Calculations on F on O's site in Cs3LiTi7O16 in P1 (site 1a at 0.15 0.44 0.23) with r2SCAN with HSE06 band edges (remark: further charges may be stable; Its formation energy is below zero at every Fermi level, so either the crystal takes up this defect in bulk, or a competing phase that would limit it isn't listed) yield a ZPL for capture of a valence-band hole (initial charge state 0) of 3.68 eV, a lattice relaxation energy for hole capture by the 0 charge state of 0.93 eV, a ⟨ħω⟩ (h⁺ capture, initial q = 0) of 80 meV, a lower bound on the electron–phonon coupling strength (Huang–Rhys S) for hole capture at defect charge 0 of 11.5, a classical energy barrier for hole capture by multiphonon emission at charge 0 of 2.05 eV and a photoluminescence peak energy for radiative recombination of a valence-band hole with the defect in charge state 0 of 2.75 eV.

With r2SCAN with HSE06 band edges, we obtain for a F_O center in cubic Dy₂O₃ (under the most favorable growth conditions for the defect) (remark: further charges may be stable) a formation energy (EF = Eg/2) of -1.45 eV.

Calculations on a NiAs-type BaO(101̄0) slab in P6₃/mmc, #194 (Ba-terminated, with 2 O beneath, from the bulk band edges) with DFT (r2SCAN) yield an ionization potential of 1.83 eV. When BaO (Fm-3m) is measured, the ionisation energy is 5 eV (photoemission threshold).

Calculations on Zr migration by the interstitial mechanism in GaAs (zinc-blende, charge +2, unpaired electrons: 2) with hybrid DFT (HSE06) (remark: The search reached its limit of time before it had tried every likely hop, so a lower path is likelier than usual; If the spin changes on the way, to 0 unpaired electrons, the barrier in r2SCAN could be as low as 1.20 eV; If the spin changes on the way, to 0 unpaired electrons, the barrier in HSE06 could be as low as 1.32 eV) yield a migration energy Em for 3D transport of 1.93 eV.

Calculations on a monoclinic PdSO₄(110) slab in C2/c, #15 (terminated by a half layer of Pd, with 2 O beneath) with DFT (r2SCAN) yield an energy of occupied surface states above the valence band maximum of 0.11 eV, an unoccupied surface-state position below the conduction band edge of 0.46 eV and a scalar surface stress ½ Tr f (positive if tensile) of -0.1 N/m.

Calculations on a V_Rh[0] center in tetragonal Ag₂RhF₆ in P4₂/mnm, #136 (Rh-rich limit) with DFT (r2SCAN) yield a formation energy of 4.76 eV.

Calculations on an Oᵢ center in rosiaite-type CaSb₂O₆ with r2SCAN with HSE06 band edges yield a number of unpaired electrons in the +2 charge state of 0.00, a number of unpaired electrons in the +1 charge state of 1, a number of unpaired electrons in the 0 charge state of 0.00 and a number of unpaired electrons in the -2 charge state of 0.00.

With hybrid DFT (HSE06), we obtain for a rhombohedral Ba₂NCl(101̄1) slab in R3̄m, #166 (terminated by a half layer of Cl, with Ba beneath, from the bulk band edges) an ionization potential of 2.93 eV.

Calculations on the (010) surface of Cd3O2S in Cc (ending in CdO over S) with DFT (r2SCAN) yield an O surface-atom displacement along the outward normal, referenced to the slab center of -0.14 Å and a Cd surface-atom displacement along the outward normal, referenced to the slab center of -0.36 Å.

Calculations on a Ni_Ga center in monoclinic RbGaCr₂O₈ in C2/m, #12 with r2SCAN with HSE06 band edges yield an ε(+1/0) − Ev of 1.14 eV, an Ec − ε(+1/0) of 2.62 eV, an ε(0/-1) − Ev of 1.75 eV and an Ec − ε(0/-1) of 2.01 eV.

With hybrid DFT (HSE06), we obtain for a monoclinic C₄H₁₄CdCl₄N₂(011) slab in P2₁/c, #14 (HCl-terminated, with H beneath, from the bulk band edges) an electron affinity χ of 2.24 eV.

Calculations on a C_Si-B_Ge pair in zinc blende SiGe in F4̄3m, #216 (modeled as an ordered alloy) with hybrid DFT (HSE06) (remark: B_Ge–C_Si(-1) can rearrange into a lower defect) yield a total magnetization for charge state q = -1 of 0 Bohr magnetons.

Calculations on a NiAs-type MgTe(101̄0) slab in P6₃/mmc, #194 (Te-terminated, with 2 Mg beneath, from the bulk band edges) with r2SCAN+rVV10 yield an electron affinity χ of 4.56 eV.

Calculations on a V_Sn center in rhombohedral SnGeTe₂ in R3m, #160 with hybrid DFT (HSE06) yield an ε(0/-1) − Ev of 0.00 eV, an Ec − ε(0/-1) of 0.28 eV, an ε(-1/-2) − Ev of 0.03 eV and an Ec − ε(-1/-2) of 0.25 eV.

Calculations on an Al_Zn center in zinc blende ZnO with hybrid DFT (HSE06) (remark: further charges may be stable) yield an ε(+1/0) − Ev of 2.37 eV and an Ec − ε(+1/0) of 0.03 eV. Experimentally, ZnO (P63mc) has a defect level below the conduction band of 52 meV, or 0.052 eV (for Al, donor, Zn site). Experimentally, ZnO (wurtzite, P63mc) has a defect level below the conduction band of 53 meV (for Al, donor, Zn site).

With r2SCAN+U, we obtain for monoclinic SrFeTeO₆ in C2, #5 a saturation magnetization of 0.38 T.

With r2SCAN+U, we obtain for a monoclinic Rb₂Mn(SO₄)₂·6H₂O(102̄) slab in P2₁/c, #14 (H-terminated, with H and H beneath) a specific surface energy of 0.23 J/m2.

Calculations on the (101) surface of Ti2Pt2GaBi in I-42d (ending in half a plane of Pt over TiBi) with DFT (r2SCAN) yield an energy of occupied surface states above the valence band maximum of 0.22 eV, an unoccupied surface-state position below the conduction band edge of 0.51 eV and a scalar surface stress ½ Tr f (positive if tensile) of 2.2 N/m.

Calculations on the (100) surface of RbH2PO2 in Pnma (ending in H over RbPO2, from the bulk band edges) with DFT (r2SCAN) yield an electron affinity χ of 0.36 eV.

With DFT (r2SCAN), we obtain for a monoclinic Na₂ZnB₆O₁₁(100) slab in C2/c, #15 (terminated by a half layer of ZnO, with O beneath) a computed surface gap of 4.70 eV.

With DFT (r2SCAN), we obtain for rhombohedral GaAlP₂ in R3m, #160 an enthalpy of formation of -0.63 eV per atom.

With DFT (r2SCAN), we obtain for the (0001) surface of LaMg2Al9 in R-3m (ending in 3 Al over LaAl2) a work function of 4.14 eV.

Calculations on a rhombohedral Ti₃Bi₂(101̄1) slab in R3̄m, #166 (Bi-terminated, with Ti beneath) with DFT (r2SCAN) yield a specific surface energy of 0.91 J/m2.

Calculations on a random mixed crystal of Ag₀.₁Cu₀.₉GaO₂ in R3̄m, #166 with DFT (r2SCAN) yield an atomic volume of 11.0 Å³ per atom.